Computed values

Calculations on CuCrWS4 (P2/m, No. 10) with GGA-PBEsol yield a magnetization M of 0.23 μB/atom.
Calculations on double perovskite Ba2NiMoO6 (Fm-3m) with WC yield a magnetization M of 0.20 μB/atom.
With GGA-PBE, we obtain for dilithium manganese silicate (Fmm2, No. 42) (ε_biax = +0.5% in the (100) plane) a magnetization M of 0.00 μB/atom.
With PBE+U, we obtain for triclinic nickel(II) metavanadate a magnetization M of 0.22 μB/atom.